DFT results

Al3Sc [Pm-3m], one F atom captured by the Sc monovacancy, F coordination: 3 Al, incl. E_f(V_Sc) vs. elemental Sc, F source: HF, H2 released by RPBE on rescaled r2SCAN geometries (remark: not checked against measurements) → heat of solution without zero-point correction 2.36 eV, solution energy E_sol with r²SCAN ZPE 2.30 eV
an extra Sr atom in fluorosilicate glass (SiOF) with 7% F, charge 0, mean over cells' lowest sites by r2SCAN+rVV10 on r2SCAN geometries (remark: not checked against measurements; the glass is a bond-switching model) → formation energy with μ_Sr = E(bulk Sr) -0.82 eV, E_sol (ref. free Sr atom) -2.79 eV
RuTi [Pm-3m], one H atom captured by the Ti monovacancy, 2 Ru and 2 Ti around the H atom, energy to form the vacancy counted, H2 gas as the H source, removed Ti placed in a pure Ti reservoir by PBEsol on rescaled r2SCAN geometries (remark: not checked against measurements; it has a very soft mode at the vacancy, so its vibrations are rough) → solution energy E_sol with r²SCAN ZPE 3.11 eV
W [Im-3m], P interstitial, most favorable position, P 6-fold coordinated by W, with respect to P in gaseous P2 by RPBE on rescaled r2SCAN geometries (remark: not checked against measurements) → heat of solution without zero-point correction 4.79 eV, solution energy E_sol with r²SCAN ZPE 4.86 eV
interstitially incorporated Zn in amorphous AlN, charge state q = +1, electron chemical potential at midgap, average over the cells' most stable sites by HSE06 on r2SCAN geometries (remark: not checked against measurements; a learned potential made the glass) → E_sol (ref. free Zn atom) 0.28 eV
interstitially incorporated Cu in amorphous Sc2O3, charge state q = +2, electron chemical potential at midgap, average over the cells' most stable sites by r2SCAN (remark: not checked against measurements; a learned potential made the glass) → formation energy with μ_Cu = E(bulk Cu) 1.51 eV, E_sol (ref. free Cu atom) -2.39 eV
Ti3SiC2 [P6_3/mmc], substitutional Ru on the Si site by optB86b-vdW on r2SCAN geometries (remark: not checked against measurements) → E_sol(Ru), μ_Ru = E_bulk(Ru), μ_Si = E_bulk(Si) 1.18 eV
Ru [P6_3/mmc], B interstitial, preferred site, B with 6 Ru nearest neighbors, B2H6 as B source and H2 as by-product by r2SCAN (remark: this method missed its lab check on heats of solution) → heat of solution without zero-point correction 1.09 eV, heat of solution with zero-point correction 0.78 eV
amorphous Si40C44H60 (SiC:H, [H] = 42 at.%), one HCl molecule, most favorable site in one cell, center to nearest glass atom 1.76 Å before insertion, shortest contact after insertion 1.44 Å for H–H by PBE0-D3(BJ) on r2SCAN+rVV10 geometries (remark: not checked against measurements; the glass is a bond-switching model; for the intact gas, which may also react with the glass) → incorporation energy relative to the isolated gas species (negative if bound) 0.16 eV
MoSi2 [I4/mmm], substitutional Ti on the Mo site by RPBE on r2SCAN geometries (remark: not checked against measurements; may not be converged with the cell's size) → E_sol(Ti), μ_Ti = E_bulk(Ti), μ_Mo = E_bulk(Mo) 0.34 eV
low-density a-SiO2, one CO molecule, lowest-energy site in one cell, centered 3.31 Å from the nearest atom of the pristine glass, shortest contact C–O 3.21 Å by PBE0-D3(BJ) on r2SCAN+rVV10 geometries (remark: not checked against measurements; the glass is a bond-switching model) → incorporation energy relative to the isolated gas species (negative if bound) -0.34 eV
Zn interstitial in hydrogenated amorphous silicon nitride (a-SiN:H, 20 at.% H), q = 0, average of the lowest-energy sites of the cells by HSE06 on r2SCAN geometries (remark: not checked against measurements; the glass is a bond-switching model; the guest binds to a flaw of the glass in some cells) → E_sol (ref. free Zn atom) -0.19 eV
interstitially incorporated Be in amorphous SiO2, q = 0, average of the lowest-energy sites of the cells by PBEsol on r2SCAN geometries (remark: not checked against measurements; a learned potential made the glass) → formation energy with μ_Be = E(bulk Be) 0.31 eV, E_sol (ref. free Be atom) -3.67 eV
amorphous-phase GeS2, one Ar atom, lowest-energy site in one cell, centered 3.77 Å from the nearest atom of the pristine glass, shortest contact Ar–S 3.76 Å by PBE0-D3(BJ) on r2SCAN+rVV10 geometries (remark: not checked against measurements; a learned potential made the glass) → incorporation energy relative to the isolated gas species (negative if bound) -0.24 eV
interstitially incorporated Ge in amorphous SiO2, q = 0, average of the lowest-energy sites of the cells by DD-PBE0 on r2SCAN geometries (remark: not checked against measurements; a learned potential made the glass) → E_sol (ref. free Ge atom) -0.89 eV
Ta4N5 [I4/m], Co on N's site, the lowest of the inequivalent sites by optB86b-vdW on r2SCAN geometries (remark: not checked against measurements) → solution energy of Co relative to bulk Co and N2 3.31 eV
CoAl [Pm-3m], one O atom captured by the Al monovacancy, O coordinated by 1 Co and 4 Al, one Co displaced from its own site onto the Al sublattice, vacancy formation energy included, O supplied by H2O with H2 released, removed Al referenced to elemental Al by RPBE on rescaled r2SCAN geometries (remark: not checked against measurements; run without spin, though r2SCAN would give the crystal moments; run without spin, though it lies lower with spin) → heat of solution without zero-point correction 3.75 eV, solution energy E_sol with r²SCAN ZPE 3.54 eV
Ta2N [P-31m], Ag interstitial by RPBE on r2SCAN geometries (remark: not checked against measurements) → heat of solution of Ag from bulk silver 7.72 eV
Ti2AlN [P6_3/mmc], substitutional Co on the Al site by PBEsol on r2SCAN geometries (remark: not checked against measurements) → E_sol(Co), μ_Co = E_bulk(Co), μ_Al = E_bulk(Al) 1.24 eV
amorphous organosilicate dielectric (SiCOH) containing one -CH3 group per silicon atom (simulated as Si22C22O33H66), one Ar atom, lowest-energy site in one cell, centered 2.39 Å from the nearest atom of the pristine glass, shortest contact Ar–H 2.73 Å by rev-vdW-DF2 on r2SCAN+rVV10 geometries (remark: not checked against measurements; the glass is a bond-switching model) → incorporation energy relative to the isolated gas species (negative if bound) -0.15 eV
TiAl3 [I4/mmm], substitutional Co on the Al site, energetically preferred site among the inequivalent ones by PBEsol on r2SCAN geometries (remark: not checked against measurements) → E_sol(Co), μ_Co = E_bulk(Co), μ_Al = E_bulk(Al) 0.89 eV
one additional In atom in an amorphous borosilicate network with four B atoms per 15 Si atoms, charge state q = +2, electron chemical potential at midgap, average over the cells' most stable sites by HSE06 on r2SCAN geometries (remark: not checked against measurements; the glass is a bond-switching model) → E_sol (ref. free In atom) 1.33 eV
HfN [Fm-3m], Pt on Hf's site by PBEsol on r2SCAN geometries (remark: not checked against measurements) → E_sol(Pt), μ_Pt = E_bulk(Pt), μ_Hf = E_bulk(Hf) 5.26 eV
interstitially incorporated Ru in amorphous Si2N2O, charge state q = +2, electron chemical potential at midgap, average over the cells' most stable sites by r2SCAN (remark: not checked against measurements; a learned potential made the glass; the guest binds to a flaw of the glass in some cells) → formation energy with μ_Ru = E(bulk Ru) 5.23 eV, E_sol (ref. free Ru atom) -1.04 eV